First-principles data

According to PBEsol on HSE06 geometries, interstitial Sc in diamond cubic Si (Fd-3m) (charge +1, spin 1, about C3v symmetry, nucleus: Si with 4 Si at 2.35 to 2.36 Å, 4.53 Å from the atom with the most spin, mean of 6 alike) (remark: the ground state is unsure; the isotropic part lacks core polarization) has an isotropic part of the ²⁹Si hyperfine tensor of -14.3 MHz and an anisotropic part b of the silicon-29 hyperfine interaction (where A∥ = a + 2b) of -0.11 MHz.
At the HISS level, vacant O site near the junction of GeO₂ with the (001) surface of Ge (0.6 Å into the amorphous GeO2 from interface 1, total charge 0, reaction: Ge-Ge + HF → Ge-F + H-Ge) (remark: one path at one site in one model; the bonds that change differ from those named; may include a change elsewhere in the stack; not checked against measurements) shows a ΔE‡ (forward) of 1.18 eV.
At the transition-state theory with Eckart tunneling on ωB97M-V//ωB97X-D3(BJ) level, the gas-phase reaction Hf(N(CH3)2)3Cp + SiH3OH → Hf(N(CH3)2)2(OSiH3)Cp + HN(CH3)2 (second reactant: a molecular model of a lone silanol, in its smallest model; surface modeled: silica) (remark: not checked against measurements; overstated, as the saddle lies below the reactants) shows a log10 of the reaction efficiency k/k_coll at 100 °C in the high-pressure limit of -3.2, a log10 of the reaction efficiency k/k_coll at 200 °C in the high-pressure limit of -3.9, a log10 of the reaction efficiency k/k_coll at 300 °C in the high-pressure limit of -4.4 and a log10 of the reaction efficiency k/k_coll at 400 °C in the high-pressure limit of -4.8.
According to r2SCAN+rVV10, an isolated slab with 6 metal-atom layers built from bulk non-polar Pbcn ZrO₂ in the (001) orientation (5.0 x 5.6 x 5.2 Å reference cell for hkl, uncovered surfaces) (remark: not checked against measurements; the Pbcn crystal isn't quite a minimum; the film left that phase as it relaxed, and what it became depends on the search) has a separation of cation layers 1 and 2 (layer 1 outermost, mean of the two faces) of 2.252 angstrom, a separation of cation layers 2 and 3 (layer 1 outermost, mean of the two faces) of 2.782 angstrom and a separation of cation layers 3 and 4 (layer 1 outermost, mean of the two faces) of 2.296 angstrom.
At the HSE06-D3(BJ)//r2SCAN+rVV10 level, the reaction PhPO3H2 → C6H6O3P* + H* (by O-H scission, opening one of the surface's Si-O bonds; PhPO3H2 = phenylphosphonic acid) on methylated amorphous SiO2 (a model of SiOCH), with 2.8 Si-CH3 and 1.4 OH per nm² (1.45 nm² cell) (remark: r2SCAN+rVV10 missed its lab check on barriers; a lower path may exist; one patch of a glass that a learned potential made; the slab may have a lower form) shows an energy barrier with respect to the adsorbed state of 1.82 eV and an apparent barrier (transition state vs. separated reactants) of 0.28 eV.
According to r2SCAN, W on Pb's site in Pb2ZrTiO6 (R3m) (on the 3a site with 9 O neighbours at a mean 2.77 Å) has a minimum W–O interatomic distance in charge state 0 of 2.03 angstrom, a Δr(W) from the lattice site, q = 0 of 1.27 angstrom, a minimum W–O interatomic distance in charge state -2 of 2.11 angstrom, a Δr(W) from the lattice site, q = -2 of 1.46 angstrom, a minimum W–O interatomic distance in charge state -4 of 2.12 angstrom and a Δr(W) from the lattice site, q = -4 of 1.51 angstrom.
At the optB88-vdW//rev-vdW-DF2 level, the formation of surface-bound Al(CH₃)₂ and acac fragments from Al(acac)(CH₃)₂ adsorbed on the Al/Ir-terminated (110) facet of IrAl (acac: acetylacetonate) (remark: the same calculation in rev-vdW-DF2 missed its lab check; a bond is so stretched that an adsorbate may be little more than its pieces; the saddle has no imaginary mode on a rigid slab; the barrier may be far too high, as the path may not begin at the reactant's lowest pose; DFT didn't follow the whole path) shows an E_a from the adsorbed reactant of 1.37 eV.
At the PW6B95-D3(BJ)//ωB97X-D3(BJ) level, the gas-phase ligand exchange SnCl4 + SiH3N(CH3)2 → Sn(N(CH3)2)Cl3 + SiH3Cl (remark: not checked against measurements) shows a molar reaction enthalpy Δ_rH at T = 298 K of 23.0 kJ/mol.
At the r2SCAN+rVV10 level, single Ga atom on Se-deficient freestanding monolayer GaSe, one Se atom removed from the top surface (at the site where it settles coming from above, 63 atoms per repeat unit of the sheet) shows an energy of the highest occupied state referenced to the atom-side vacuum level of -5.19 eV and an E_LUMO − E_vac (atom side) of -4.42 eV.
According to rev-vdW-DF2, SiI₂CH₃ adsorbate on the silicon-terminated (112) face of tetragonal-phase MoSi₂ has a minimum Si-Si bond length between adsorbate and surface of 2.34 angstrom, an adsorbate C–H bond length of 1.10 angstrom, an adsorbate C–Si bond length of 1.87 angstrom and a longest silicon-iodine bond length in the adsorbate of 2.50 angstrom.
According to PW6B95-D3(BJ)//ωB97X-D3(BJ), the pre-reaction complex of the gas-phase oxidative addition Pt(CH₃)₂(CO) + HCl → PtH(CH₃)₂Cl(CO) (spin multiplicity 1) (remark: not checked against measurements) has an enthalpy change from the free reactants at 298 K of -37.0 kJ/mol.
At the r2SCAN level, a Zn atom (bonded to 4 O; 3.49 Å from the defect) at an O vacancy (charge +2; the missing O was bonded to 1 Ga and 3 Zn; nearest metals Ga at 2.1 Å, Zn at 2.2 Å, Zn at 2.3 Å, Zn at 2.7 Å and Zn at 3.2 Å) in amorphous phase of In-Ga-Zn-O with 2:1:2 cation stoichiometry (remark: not checked against measurements; a learned potential made the glass; includes a lasting rearrangement of the glass; without the cell's charged background, about 0.2 eV higher per unit of positive charge; with the core hole its sign may differ) shows an initial-state Zn 1s core-level binding energy shift relative to the Zn average in the defect-free film of 0.06 eV and an initial-state Zn 1s core-level binding energy shift relative to the same atom in the defect-free structure of 0.19 eV.
According to r2SCAN, an O atom (bonded to 2 In, 1 Ga and 1 Zn; 3.13 Å from the defect) at an O vacancy (charge +2; the missing O was bonded to 2 Ga and 2 Zn; nearest metals Ga at 2.1 Å, Zn at 2.2 Å, Zn at 2.3 Å, Ga at 2.3 Å and In at 3.4 Å) in amorphous InGaZnO₄ generated with a cooling rate of 3 K/ps (remark: such values missed their lab check; a learned potential made the glass) has a C_Q(¹⁷O) of -3.00 MHz and an EFG tensor asymmetry of 0.24.
At the ωB97M-V/SMD//B3LYP-D4 with no outer waters level, the aqueous [Cu(CHN₄)(H₂O)₂] complex (T-shaped, singlet, ligand bound by 1 ring N; ligand, in any protonation state: tetrazolate) (remark: a structure keeps a stray imaginary mode) shows a WBI between Cu and the donor N atom in the ligand ring of 0.29, a smallest WBI between Cu and a coordinated water molecule of 0.04 and a WBI_max(Cu–OH₂) of 0.18.
According to r2SCAN+rVV10, a substrate-free Hf₀.₅Zr₀.₅O₂ film with a thickness of 6 cation layers, cut parallel to the (001) plane of the polar Pca21 crystal (adsorbate-free, polar axis c, Hf and Zr ordered in alternate layers, +/− faces defined by the as-cleaved polarization) (remark: not checked against measurements; the film left that phase as it relaxed, and what it became depends on the search) has an average bond length d_avg in cation layer 1 counted from the face on the positive side of the polarization of 2.043 angstrom, an average bond length d_avg in cation layer 2 counted from the face on the positive side of the polarization of 2.098 angstrom, an average bond length d_avg in cation layer 3 counted from the face on the positive side of the polarization of 2.125 angstrom, an average bond length d_avg in cation layer 4 counted from the face on the positive side of the polarization of 2.126 angstrom, an average bond length d_avg in cation layer 5 counted from the face on the positive side of the polarization of 2.118 angstrom and an average bond length d_avg in cation layer 6 counted from the face on the positive side of the polarization of 2.057 angstrom.
At the ωB97M-V/SMD//B3LYP-D4 level, the first intermediate in the aqueous cleavage of the Si-Si bond of SiH2F-SiH3 (a cluster model of silicon) by HF2⁻ (3 further explicit waters, etchant at 1 mol/L, associative path; at this point: adduct) shows a Si-Si WBO (bond to leaving group) of 0.95, an IAO charge on the central Si atom of 0.94 e and a q_IAO(leaving Si) of 0.31 e.
At the r2SCAN-D4//ωB97X-D3(BJ) level, gaseous ZrS (name: zirconium monosulfide) (remark: not checked against measurements; a ground state's spin is unsure; not a one-electron transition, so may not be a spectrum's first strong band) shows an IP_vert of 6.90 eV.
At the rev-vdW-DF2 level, Pt(cyclo[CH2CH2CHCHCH2CHCHCH]) adsorbed on Si-terminated PtSi(011) (axes b < a < c) (remark: this method missed its lab check) shows a formation energy referenced to solid Pt and gas-phase CH₄ and H₂ of 6.22 eV.
At the rev-vdW-DF2 level, a coherently strained Nb film on bare ZrN(100) (remark: the same calculation in r2SCAN+rVV10 missed its lab check on wetting; the program warned about an electronic state) shows an adsorption energy per atom of the first monolayer, free-atom reference (positive = exothermic) of 6.24 eV.
According to LDA, few-layer H-MoTe₂ (3 layers, AbA BaB AbA stacking order) (stacking notation starts at the bottom, capitals mark anions) (remark: not checked against measurements) has an a (fixed at the monolayer value) of 3.465 angstrom, a potential step ΔV (upper minus lower vacuum) of 0.0 mV and a vertical electric polarisation P_2D (upwards taken as positive) of 0.000 pC/m.
According to PBEsol, a single Cu adatom on one layer of pseudomorphic Rh on Ru(0001) (remark: not checked against measurements; the added element's arrangement is assumed) has a hopping barrier along the easiest diffusion direction of 0.108 eV.
At the ωB97M-V//ωB97X-D3(BJ) level, dissociative electron attachment to gas-phase MoOCl₃ yielding MoCl₃⁻ + O (remark: not checked against measurements; unsure, as CCSD(T) disagrees) shows a thermodynamic threshold energy at 0 K of 3.29 eV.
According to r2SCAN+rVV10, hexagonal wurtzite Al₀.₆₇Sc₀.₃₃N with a cation-site Be fraction of 8.33% and an anion-site O fraction of 8.33% (relaxed lattice parameters and positions (zero stress), one Al₂₈Sc₁₆Be₄N₄₄O₄ SQS, no configurational averaging) (remark: this method missed its lab check; functionals disagree widely) has a k_t² of 20.9 %.
According to rev-vdW-DF2 on r2SCAN+rVV10 geometries, one Ru atom on a free-standing trigonal-prismatic (1H) MoS₂ monolayer lacking one S atom in the upper face and the S atom directly beneath it (remark: not checked against measurements) has a permeation barrier across the sheet, referenced to the landing site of 2.44 eV.